compound	space group	system	functional	remark	result
chlorine-terminated (101) surface of α-cristobalite SiO2 with 4.9 Cl atoms/nm²	-	O atom (in O3; bonded to O, and to Cl of the surface) of reacted O3 (turned into ClO3 (with Cl from the slab, on Si)), 0.61 nm⁻² coverage	r2SCAN on r2SCAN+rVV10 geometries	other products may be lower	Bader charge of O (ground state) -0.10 e
free-standing HfO2 slab (parent phase: polar orthorhombic Pca21, orientation: (111), cation layers: 6)	-	polar c axis, 1×2 cell, 2 OH⁻ on the P+ face, 2 H⁺ on the P− face and 1 Si_Hf per 90 Å², Si in the P+ surface cation layer	LDA on r2SCAN+rVV10 geometries	not checked against measurements; sensitive to the arrangement of H	change on doping in the vacuum-level step (polarization's positive face minus polarization's negative face) 0.20 eV
hydroxylated hexagonal La2O3(0001), with 10.0 OH per nm²	-	surface O atom (bonded to H and 2 La, and to Zr of the adsorbate; level with the adsorbate-free surface's top heavy atom) beside the adsorbed product of the step O-Zr(NMe2)3* + H2O → O-Zr(NMe2)2(OH)* + HNMe2 (earlier: Zr(NMe2)4 binds at O-H and loses NMe2 as HNMe2), coverage 0.83 per nm²	PBEsol ΔSCF on r2SCAN+rVV10 geometries	its lab check passed, but had no case like this; one of several forms of this termination; the surface is metastable, as it has a lower form; the product may have lower forms; a little less sure, as it converged slowly	core-level O 1s binding energy (from the vacuum level of the adsorbate-free surface, calibrated to one measured line) 534.71 eV
a single H adatom on Ru(10-10)	-	-	PBEsol	not checked against measurements	adsorption energy from the free atom (negative if bound) -3.040 eV
gallium(III) nitride	P63mc, no. 186	N recoil, wurtzite (B4), 4-fold coordinated by Ga, 192-atom box at 0 K, initial momentum tilted about 3° from [10-10] and 59° from the bond vector toward a neighbor, with the Ga atom 3.7 Å ahead lying 0.5 Å off the recoil axis, one simulation with 20.6 eV transferred to the struck atom	r2SCAN molecular dynamics	-	potential energy over the perfect crystal's (at 292.6 fs) 13.43 eV; potential energy over the perfect crystal's (at 439.21 fs) 12.48 eV
AgCl (bulk)	Fm-3m	etch reaction AgCl(s) + CH3OH(g) → Ag(OCH3)(g) + HCl(g)	HSE06-D3(BJ)//r2SCAN+rVV10	only r2SCAN+rVV10 has a lab check's verdict	overall reaction energy per atom removed 4.08 eV
non-crystalline In–Ga–Zn oxide with [In]:[Ga]:[Zn] = 1:1:4	-	O atom (bonded to 2 Ga and 2 Zn; 3.80 Å from the defect) at an O vacancy with one H 3.0 Å away (charge -1; as H on metal; the missing O was bonded to 1 In and 2 Zn; the metals nearest to the vacant site are In at 1.5 Å, Zn at 1.7 Å, Zn at 2.6 Å, Ga at 3.1 Å and Zn at 3.1 Å)	HSE06 on r2SCAN geometries	such values missed their lab check; a learned potential made the glass; metals trap two of the electrons, and in HSE06 such forms are almost never as stable as charge +1	quadrupole coupling C_Q of ¹⁷O -2.74 MHz
monoclinic HfO2	P21/c	Ti on Hf's site next to interstitial N, net spin 1 μB at charge 0 and 0 μB at charge -1	HSE06	one charge is never the lowest (negative U); such values missed their lab check	relaxation energy (charge 0, from the geometry of charge -1) 1.48 eV; Huang Rhys factor (charge 0, from the geometry of charge -1) 45; effective phonon energy (charge 0, along the 0/-1 configuration coordinate) 29 meV; relaxation energy (charge -1, from the geometry of charge 0) 1.56 eV; Huang Rhys factor (charge -1, from the geometry of charge 0) 40; effective phonon energy (charge -1, along the 0/-1 configuration coordinate) 35 meV